Calculated properties

Q: What does r2SCAN give for C at the Σ17 (530)[001] symmetric tilt boundary in bcc W (1 solute atom per 0.88 nm²) (remark: not checked against measurements)?
A: The surface binding energy of the solute relative to an interstitial site in bulk W, negative for binding, at the most stable site on either fracture surface is -3.49 eV.